gas-phase reaction Sn(NMe2)(OiPr)3 → Sn(NMe2)(OiPr)2 + OiPr by PBE0-D3(BJ) -> initial-state Sn-O bond length for the ligand that is lost 1.962 Å, summed Wiberg-Mayer bond order to the departing ligand 0.71, k_rel (relaxed force constant) of the bond undergoing dissociation 302 N/m, QTAIM charge of the leaving ligand in the reactant -0.62 e, electronic dissociation energy to unrelaxed fragments 322 kJ/mol
the gas-phase reaction Sn(dmap)2 → Sn(dmap) + dmap, dmap: 1-dimethylamino-2-propoxo by PBE0-D3(BJ) -> initial-state Sn-O bond length for the ligand that is lost 2.058 Å, initial-state Sn-N bond length for the ligand that is lost 2.493 Å, summed Wiberg-Mayer bond order to the departing ligand 0.92, QTAIM charge of the leaving ligand in the reactant -0.64 e, electronic dissociation energy to unrelaxed fragments 414 kJ/mol
gas-phase reaction SnMe3(dmae) → SnMe3 + dmae, dmae: 2-dimethylaminoethoxo by PBE0-D3(BJ) -> initial-state Sn-O bond length for the ligand that is lost 1.993 Å, initial-state Sn-N bond length for the ligand that is lost 3.118 Å, summed Wiberg-Mayer bond order to the departing ligand 0.74, k_rel (relaxed force constant) of the bond undergoing dissociation 274 N/m, QTAIM charge of the leaving ligand in the reactant -0.66 e, electronic dissociation energy to unrelaxed fragments 369 kJ/mol